When Mg-substituted polar orthorhombic HfO<sub>2</sub> with Mg on 3.12% of cation sites and 1.56% of the O sites vacant to compensate it ((001) film under -1% biaxial strain, one quasirandom Hf<sub>31</sub>MgO<sub>63</sub> supercell, lowest of the unconstrained polarization-reversal paths found, 32 f.u. reversed) is calculated with HSE06 on r2SCAN+rVV10 geometries, the calculated band-gap energy (at the transition state) is 5.7 eV. We ran scalar-relativistic MP2 on the Ge–Pd pair (neutral atoms, isolated) (classical trajectories on the repulsive branch of the lowest potential curve found, at the stated c.m. energy) (remark: not checked against measurements) and found that its σ<sub>MT</sub>(E = 100 eV) is 4.34 Å² and its σ<sub>MT</sub>(E = 300 eV) is 2.83 Å². We ran r²SCAN on an O atom (bonded to 3 In and 1 Ga; to 2 In, 1 Ga and 1 Zn without the defect; 3.64 Å from the defect) at an O vacancy (charge 0; the missing O was bonded to 2 In and 1 Ga; nearest metals In at 1.7 Å, In at 1.8 Å, Ga at 2.2 Å, In at 3.6 Å and Zn at 3.8 Å) in amorphous 10:1:1 indium-gallium-zinc oxide (remark: not checked against measurements; a learned potential made the glass; it may ionize in a larger cell; with the core hole its sign may differ) and found that its initial-state oxygen 1s core-electron binding energy minus its mean value in the film without defects is -0.13 eV and its ΔE<sub>B</sub>(O 1s, initial state) with respect to the same site in the defect-free cell is -0.07 eV. We ran ωB97M-V//ωB97X-D3(BJ) on the ionizing electron–SnH<sub>2</sub>(OH<sub>2</sub>) collision producing SnH<sub>2</sub> + H<sub>2</sub>O⁺ + 2e in the gas phase (remark: not checked against measurements) and found that its thermodynamic threshold energy at 0 K is 12.96 eV. When the gas-phase reaction TaBr5 + H2 → TaHBr4 + HBr is calculated with ωB97M-V//PBE0-D3(BJ) in PySCF (remark: not checked against measurements), the enthalpy of reaction at 298 K is 97.2 kJ/mol. We ran r2SCAN+rVV10 on a C atom (in C2H7OSi; bonded to 3 H and Si; one of 2 alike) of reacted SiMe3(OH) (split into C2H7OSi (on Al and O) and CH3 (on Al)) on bare α-Al2O3(0001) (coverage 0.73 per nm²) (remark: other products may be lower) and found that its length of the C–H bond is 1.09 Å, its length of the C–Si bond is 1.85 Å and its perpendicular height above the outermost heavy atom of the adsorbate-free substrate is 2.7 Å. When the gas-phase reaction SiH2I2 + H2O → SiHI2(OH) + H2 is calculated with r2SCAN-D4//PBE0-D3(BJ) (remark: not checked against measurements; the barrier from the reactants' complex may be much higher), the one-step barrier height in enthalpy at 298 K with respect to the free reactants is 119.1 kJ/mol. When the reaction O-H* + BCl3 → O-BCl2* + HCl on amorphous Si<sub>2</sub>N<sub>2</sub>O surface model with NH<sub>2</sub>, OH and NH groups at respective areal densities of 1.7, 3.4 and 3.4 nm⁻² (simulation cell cross-section 1.18 nm²) is calculated with HSE06-D3(BJ)//r2SCAN+rVV10 (remark: r2SCAN+rVV10 missed its lab check on barriers; a lower path may exist; a proton moves first, over the path's highest saddle; includes a surface proton's move; its edge-sharing tetrahedra may be unusually reactive; one patch of a glass that a learned potential made; the slab has a lower form), the barrier height measured from the adsorbed state is 0.33 eV. When the gas-phase reaction HfH4 + NH3 → HfH3(NH2) + H2 is calculated with ωB97M(2)//PBE0-D3(BJ) (remark: not checked against measurements; the reactants first form a complex; the barrier from the reactants' complex may be much higher), the one-step barrier height in enthalpy at 298 K with respect to the free reactants is -23.9 kJ/mol. When carbon at the Σ9 (221)[1-10] symmetric tilt grain boundary in bcc molybdenum (areal solute density 1/0.89 nm⁻²) is calculated with PBEsol (remark: only its sign in r2SCAN was checked against measurements), the Rice-Wang embrittlement energy per solute atom, signed negative for embrittlers and positive for cohesion enhancers, solute at its lowest-energy site on either fracture surface is 0.64 eV. We ran r2SCAN + Kubo-Greenwood on PBEsol geometries on B atoms randomly occupying interstitial sites in Al (aluminum) (space group Fm-3m) (concentration of 5.8 per 100 host sites, no thermal vibrations, isotropic average) (remark: not checked against measurements) and found that its residual resistivity ρ<sub>0</sub> is 15.7 μΩ·cm and its ρ<sub>res</sub>/c (c = defect concentration) is 2.7 μΩ cm per % of sites. When a Zn atom (neighbours O at 1.96, 1.98, 2.00 and 2.14 Å; H at 1.72 Å; nearest metal In at 3.06 Å; 1.72 Å from the defect) at interstitial H (charge 0; as H on metal; nearest metals Zn at 1.7 Å, Zn at 1.9 Å, Zn at 2.5 Å, Zn at 3.1 Å and Zn at 3.1 Å) in amorphous In-Zn mixed oxide with a molar In-to-Zn ratio of 1:1 is calculated with r²SCAN (remark: a learned potential made the glass; the structure isn't a minimum in HSE06; this form is never the stable one in HSE06), the s-channel spin population in the atom's projector augmented-wave sphere is -0.007 electrons, the n<sub>p</sub>↑ − n<sub>p</sub>↓ within the atomic PAW sphere is 0.002 electrons and the atomic d spin population ρ<sub>d</sub> within the PAW radius is 0.072 electrons. When Ni impurity at the Σ5 (210)[001] symmetric tilt grain boundary in face-centered cubic Cu (areal solute density 1/0.86 nm⁻²) is calculated with RPBE (remark: only its sign in r2SCAN was checked against measurements), the Rice-Wang embrittlement energy per solute atom, signed negative for embrittlers and positive for cohesion enhancers, solute at its lowest-energy site on either fracture surface is 0.01 eV. When the reaction Co(acac)3(g) + AlH(CH3)2(g) → CoAl(s) + 11/5 CH2CCHCCH(g) + 6 CO(g) + 48/5 H2(g) (acac: acetylacetonate) is calculated with RPBE//rev-vdW-DF2 (remark: this method missed its lab check, putting depositions too far uphill), the electronic energy change of the reaction, ΔE is 15.46 eV, the Δ<sub>r</sub>G at 200 °C, p<sub>i</sub> = 1 bar for every gas is 2.21 eV, the Δ<sub>r</sub>G at 300 °C, p<sub>i</sub> = 1 bar for every gas is -0.05 eV and the Δ<sub>r</sub>G at 400 °C, p<sub>i</sub> = 1 bar for every gas is -2.31 eV. When an N atom (in C6H18HfN3; bonded to 2 C and Hf, and to Ga of the surface) of the adsorbed product of the step O-H* + Hf(NMe2)4 → O-Hf(NMe2)3* + HNMe2 on amorphous InGaZnO<sub>4</sub> with a surface OH density of 6.9 nm⁻² (areal coverage of 0.86 per square nanometer) is calculated with r2SCAN+rVV10 (remark: one small patch, and a learned potential made the glass; the surface is metastable, as it has a lower form; the product may have lower forms), the length of the N–C bond is 1.47 Å, the length of the N–Hf bond is 2.28 Å, the length of the N-Ga bond to the substrate is 1.99 Å and the perpendicular height above the outermost heavy atom of the adsorbate-free substrate is 1.0 Å. When Al–ligand bond breaking on Al-terminated Al<sub>3</sub>Ta(110) (Al(N(CH<sub>3</sub>)<sub>2</sub>)(C<sub>2</sub>H<sub>5</sub>)* → Al(N(CH<sub>3</sub>)<sub>2</sub>)* + C<sub>2</sub>H<sub>5</sub>*) is calculated with rev-vdW-DF2 (remark: this method puts whole depositions too far uphill), the reaction energy with each species adsorbed separately is 0.79 eV. We ran PBE0-D3(BJ) on the gas-phase reaction Ni(acac)2 → Ni(acac)(CH3) + CH3C(O)CHCO (acac: acetylacetonate) (remark: a ground state's spin is unsure; a bond opens before this saddle, over an unknown barrier) and found that its imaginary-mode wavenumber at the first-order saddle point, sign dropped is 307 cm⁻¹, its C–C distance at the transition state (breaking bond) is 1.958 Å, its nickel-oxygen distance in the activated complex (bond being broken) is 2.933 Å and its Ni-C separation at the saddle point for the nascent bond is 2.011 Å. When an In atom (neighbours O at 2.09, 2.09, 2.13, 2.20, 2.37 and 2.38 Å; nearest metal Ga at 3.25 Å; 2.84 Å from the defect) at interstitial H (charge 0; as H on metal; nearest metals In at 2.1 Å, Ga at 2.7 Å, In at 2.8 Å, In at 3.2 Å and Ga at 3.2 Å) in amorphous In-Ga mixed oxide with a molar In-to-Ga ratio of 2:1 is calculated with HSE06 on r2SCAN geometries (remark: a learned potential made the glass; the structure isn't a minimum in HSE06; this method's Ga and In couplings were 30 to 70% too small in two measured radicals; the isotropic part lacks core polarization; this form is never the stable one in HSE06), the ¹¹⁵In isotropic hyperfine coupling constant is -43.9 MHz, the ¹¹⁵In A-tensor principal value (smallest by absolute value) is -38.1 MHz, the second-strongest principal hyperfine coupling to the indium-115 nucleus is -46.4 MHz and the ¹¹⁵In HFCC (largest-magnitude principal component) is -47.3 MHz. When SiH<sub>2</sub>Cl<sub>2</sub>* on Si-terminated CoSi<sub>2</sub>(111) is calculated with optB88-vdW//rev-vdW-DF2 (remark: the same calculation in rev-vdW-DF2 missed its lab check), the adsorption energy ΔE<sub>ads</sub> (exothermic negative) is -0.44 eV and the ΔE<sub>f</sub> (vs. HCl(g), SiH<sub>4</sub>(g), H<sub>2</sub>(g)) is -2.09 eV. When GaN (gallium nitride) (space group P6<sub>3</sub>mc) (wurtzite-type, shear along [1-100] on (0001) superimposed on a constant 8 GPa hydrostatic pressure, other stresses relaxed, stress and strain excluding the hydrostatic preload) is calculated with HSE06 on r2SCAN geometries (remark: on a coarse k-mesh that may miss the band edges), the energy gap E<sub>g</sub> at the strain of maximum r2SCAN stress is 2.30 eV. We ran r²SCAN on β-Ga2O3 (C2/m) with F on 5.56% of the O sites (3.2×10²¹ cm⁻³) (periodic array of neutral dopants, site beside 3 Ga (1 of them tetrahedral), at the undoped r2SCAN lattice, site symmetry m, no spin-orbit coupling) (remark: the same calculation in HSE06 missed its lab check; another form is close in energy, and other methods may prefer it) and found that its Fermi level with the valence band maximum set to zero is 4.645 eV, its absorption-edge blueshift is 1.695 eV, its electron conductivity effective mass is 0.598 m_0 and its unscreened plasma frequency is 2.70 eV. We ran scalar-relativistic CCSD(T) on the Ne–Fe pair (neutral atoms, isolated) (classical trajectories on the repulsive branch of the lowest potential curve found, at the stated c.m. energy) (remark: not checked against measurements) and found that its σ<sub>MT</sub>(E = 100 eV) is 2.55 Å², its σ<sub>MT</sub>(E = 300 eV) is 1.39 Å², its σ<sub>MT</sub>(E = 1000 eV) is 0.660 Å² and its σ<sub>MT</sub>(E = 3000 eV) is 0.302 Å². We ran scalar-relativistic PBE0 on the Ar–Lu pair (neutral atoms, isolated) (lowest-energy electronic solution found, head-on encounter, energy as E<sub>CM</sub>) (remark: not checked against measurements) and found that its minimum approach distance at an energy of 1 eV is 2.401 Å, its minimum approach distance at an energy of 3 eV is 2.054 Å, its minimum approach distance at an energy of 10 eV is 1.709 Å, its minimum approach distance at an energy of 30 eV is 1.402 Å, its minimum approach distance at an energy of 100 eV is 1.081 Å and its minimum approach distance at an energy of 300 eV is 0.827 Å. When EtOH adsorbed on fluorinated bixbyite Y2O3(111), with 3.1 bridging F per nm² (molecularly adsorbed at 0.52 per nm²) is calculated with r2SCAN+rVV10, the adsorbate charge state from Bader charge analysis (net charge, electron gain negative) is -0.01 e and the E<sub>vac</sub>(after adsorption) − E<sub>vac</sub>(before adsorption) is -0.19 eV.